Calculated properties

formula & symmetry & system & method & result \\
\hline
CoCa15S16 & I4/mmm & - & r²SCAN & incompressibility 63 GPa \\
Co2CaGe2 & I4/mmm & - & r²SCAN+rVV10 & magnetic moment per atom 0.00 μB per atom \\
AgSr2O2Br & R-3m & (10-14)-oriented surface & r²SCAN+rVV10 & ionization potential 4.42 eV \\
Mg26CoO27 & Fm-3m & - & r²SCAN & E_f -2.93 eV/atom \\